DFT results

Ti2Rh2BiAs (P-4m2, no. 115)
functional: HSEsol
V/N: 17.7 Å^3/atom